Calculated properties

| Crystal | System | Functional | Remark | Result |
|---|---|---|---|---|
| amorphous Si₃N₄ surface with 4.3 NH₂ nm⁻² and 4.3 NH nm⁻² | reaction [C3H4F3S]* + MoCl5 → Cl* + [C3H4F3S]MoCl4 at a full inhibitor layer of CF3C2H4SH (bound by CF3C2H4SH + NH2* → C3H4SF3* + NH3; 3.4 per nm²), 1.16 nm² cell | HSE06-D3(BJ)//r²SCAN+rVV10 | not checked against measurements; an unconfirmed saddle; its edge-sharing tetrahedra may be unusually reactive; one patch of a glass that a learned potential made; the slab has a lower form | ETS relative to the separated reactants 0.75 eV; activation barrier from the adsorbed state 1.35 eV |
| bare TiN(100) | reaction Mo(C6H6)2 → C12H11Mo* + H* (by C-H scission, on the surface's metal atoms), 1.16 nm² cell | RPBE//r²SCAN+rVV10 | r2SCAN+rVV10 missed its lab check on barriers; a structure isn't fully relaxed | ETS relative to the separated reactants 1.86 eV |
| amorphous MoO3 with 4.1 OH per nm² (a model of molybdenum's native oxide) | reaction Ru(dmbd)(CO)3 → Ru(dmbd)(CO)2* + CO (Ru(dmbd)(CO)3 = tricarbonyl(2,3-dimethylbutadiene)ruthenium), 1.46 nm² cell | optB88-vdW//r²SCAN+rVV10 | r2SCAN+rVV10 missed its lab check on barriers; an approximate top, which may be no true saddle; its electronic state is in doubt; one patch of a glass that a learned potential made | ETS relative to the separated reactants -0.16 eV |
| Cu₂O(100) with bridging OH at an areal density of 5.6/nm², standing in for copper's native oxide | reaction AlMe2(OiPr) → AlMe(OiPr)* + Me* (AlMe2(OiPr) = isopropoxodimethylaluminium), 1.43 nm² cell | optB88-vdW//r²SCAN+rVV10 | r2SCAN+rVV10 missed its lab check on barriers | ETS relative to the separated reactants -0.58 eV |
| amorphous TiO₂ with 4.1×10¹⁴ OH/cm² | reaction O-H* + Hf(NMe2)4 → O-Hf(NMe2)3* + HNMe2 (Hf(NMe2)4 = tetrakis(dimethylamido)hafnium) at a full inhibitor layer of acetylacetone (enol) (bound by Hacac + OH* → C5H7O2* + H2O; 2.0 per nm²), less one molecule per cell,, 1.46 nm² cell | r²SCAN+rVV10 | not checked against measurements; one patch of a glass that a learned potential made | ETS relative to the separated reactants -1.29 eV; activation barrier from the adsorbed state 0.48 eV; ΔETS, inhibited minus uninhibited surface, each at its best site 0.90 eV; ΔEr for forming the adsorbed products from the non-interacting reactants -2.55 eV; reaction energy between isolated reactants and isolated products -2.52 eV |
| bare W(110) | reaction Si2Cl6 → Si(SiCl3)Cl2* + Cl* at a full inhibitor layer of (dimethylamino)trimethylsilane (bound by SiMe3(NMe2) → SiC5H14N* + ½ H2; 2.0 per nm²), 1.48 nm² cell | rev-vdW-DF2//r²SCAN+rVV10 | not checked against measurements; from a constrained structure, not a true saddle; the inhibitors move aside, over an unknown barrier; the top may be a constrained point on the way into the layer | ETS relative to the separated reactants 0.57 eV; ΔETS, inhibited minus uninhibited surface, each at its best site 1.13 eV |
| amorphous Ta2O5 with 4.7 OH per nm² | reaction O-H* + HfCl4 → O-HfCl3* + HCl at a full inhibitor layer of acetic acid (bound by AcOH + OH* → C2H3O2* + H2O; 3.9 per nm²), less one molecule per cell,, 1.27 nm² cell | HSE06-D3(BJ)//r²SCAN+rVV10 | not checked against measurements; one patch of a glass that a learned potential made; the slab has a lower form | ETS relative to the separated reactants -1.69 eV; activation barrier from the adsorbed state 0.46 eV; ΔETS, inhibited minus uninhibited surface, each at its best site -0.13 eV |
| low-density amorphous SiO₂ | reaction Si-O + H2O → Si-OH + H-O of one molecule with one Si-O bond, at one 1.63 Å bond picked for a low transition state and for a low product, with the attacked Si bonded to 4 O, and the leaving O to 2 Si at an angle of 160° to the bond | PBE0-D3(BJ) on r²SCAN+rVV10 geometries | barely checked against measurements; the glass is a bond-switching model; probably about 0.2 eV too low, to judge by coupled cluster on molecules | transition state energy ETS (referenced to the free gas and pristine glass) 0.57 eV; reaction barrier measured from the molecule's most stable state beside the bond 1.04 eV |
| Ru (0001), bare | reaction [C6H5N]H* + Ru(EtCp)(dmpd) → [C6H5N]Ru(EtCp)* + Hdmpd (Ru(EtCp)(dmpd) = (2,4-dimethylpentadienyl)(ethylcyclopentadienyl)ruthenium) at a full inhibitor layer of aniline (bound by aniline → C6H6N* + ½ H2; 1.9 per nm²), 1.57 nm² cell | rev-vdW-DF2//r²SCAN+rVV10 | not checked against measurements | ETS relative to the separated reactants 1.18 eV; activation barrier from the adsorbed state 2.08 eV; ΔEr for forming the adsorbed products from the non-interacting reactants 0.67 eV; reaction energy between isolated reactants and isolated products -0.87 eV |
| Co (0001), bare | reaction [C4H9S]* + Ru(EtCp)2 → EtCp* + [C4H9S]Ru(EtCp) (Ru(EtCp)2 = bis(ethylcyclopentadienyl)ruthenium) at a full inhibitor layer of butanethiol (bound by BuSH → C4H9S* + ½ H2; 6.1 per nm²), 1.47 nm² cell | optB88-vdW//r²SCAN+rVV10 | not checked against measurements; a structure isn't fully relaxed; a surface atom is drawn up, over an unknown barrier; an inhibitor lifts off the surface, over an unknown barrier; from a constrained structure, not a true saddle | ETS relative to the separated reactants 6.22 eV; activation barrier from the adsorbed state 6.91 eV |
| hydroxylated monoclinic ZrO₂(1̄11) facet bearing 4.5 bridging OH groups per square nanometer | reaction [C5H7O2]* + Ru(tmm)(CO)3 → [C5H7O2]Ru(tmm)(CO)2* + CO (Ru(tmm)(CO)3 = tricarbonyl(trimethylenemethane)ruthenium) at a full inhibitor layer of acetylacetone (enol) (bound by Hacac + OH* → C5H7O2* + H2O; 3.0 per nm²), 1.33 nm² cell | rev-vdW-DF2//r²SCAN+rVV10 | not checked against measurements; from a constrained structure, not a true saddle | ETS relative to the separated reactants 4.74 eV; activation barrier from the adsorbed state 5.16 eV |
| Mo (110), bare | reaction Ru(tmm)(CO)3 → C7H5O3Ru* + H* (by C-H scission; Ru(tmm)(CO)3 = tricarbonyl(trimethylenemethane)ruthenium), 1.12 nm² cell | optB88-vdW//r²SCAN+rVV10 | r2SCAN+rVV10 missed its lab check on barriers | ETS relative to the separated reactants -4.29 eV |
| amorphous hydrogenated silicon carbonitride (a-SiCN:H) containing 39 at.% hydrogen (Si₃₆N₂₂C₂₈H₅₄ model) | reaction Si-H + H2S → Si-SH + H2 of one molecule with one Si-H bond, lowest found in a search over such bonds | r²SCAN on r²SCAN+rVV10 geometries | barely checked against measurements; the glass is a bond-switching model; probably about 0.2 eV too low, to judge by coupled cluster on molecules | transition state energy ETS (referenced to the free gas and pristine glass) 1.64 eV |
| hydroxylated (1̄11) surface of monoclinic HfO₂, bearing 2.3 terminal and 2.3 bridging OH groups per square nanometre | reaction O-H* + ZrCl4 → O-ZrCl3* + HCl (first ligand exchange), 1.31 nm² cell | HSE06-D3(BJ)//r²SCAN+rVV10 | r2SCAN+rVV10 missed its lab check on barriers; a lower path may exist | ETS relative to separated reactants -2.11 eV; reverse reaction barrier measured from an intermediate 1.07 eV |
| wurtzite CoO(0001) with 5.7 bridging OH per nm² (a model of cobalt's native oxide) | reaction O-H* + Hf(NMe2)4 → O-Hf(NMe2)3* + HNMe2 (Hf(NMe2)4 = tetrakis(dimethylamido)hafnium) at a full inhibitor layer of acetylacetone (enol) (bound by Hacac + OH* → C5H7O2* + H2O; 2.8 per nm²), 1.40 nm² cell | optB88-vdW//r²SCAN+rVV10 | not checked against measurements; from a constrained structure, not a true saddle; the true top may be higher; this method nearly closes the oxide's gap | ETS relative to the separated reactants 0.56 eV; activation barrier from the adsorbed state 1.49 eV |
| amorphous Al2O3 with 7.2 OH per nm² | reaction [C4H10N]* + MoO2Cl2 → Cl* + [C4H10N]MoO2Cl* at a full inhibitor layer of butylamine (bound by BuNH2 + OH* → C4H10N* + H2O; 3.6 per nm²), less one molecule per cell,, 1.11 nm² cell | r²SCAN+rVV10 | not checked against measurements; an unconfirmed saddle; one patch of a glass that a learned potential made; other bonds change too; the slab has a lower form | ETS relative to the separated reactants 0.01 eV; activation barrier from the adsorbed state 1.37 eV |